Simulation summary

Within DFT-HSE06, In₂Ga₃P₄As in No. 8 (at p = 2 GPa) is found to have a cell length a of 13.18 Å, a b of 3.964 Å, a cell parameter along the c axis of 9.764 Å, a theoretical density of 4.759 g cm⁻³, a mean NN distance of 2.395 Å and a shortest Ga–neighbor distance in the first coordination shell of 2.340 Å.

Within SevenNet-l3i5 (machine-learned potential), Pd₂NiGe₄ in No. 166 is found to have an elastic tensor component C44 of 29.79 GPa, a ν (Hill average) of 0.424, a polycrystalline longitudinal sound velocity of 4.030 km s⁻¹, a speed of sound (shear waves, polycrystal) of 1.464 km s⁻¹ and an elastic-constant Debye temperature T_D of 194.1 K.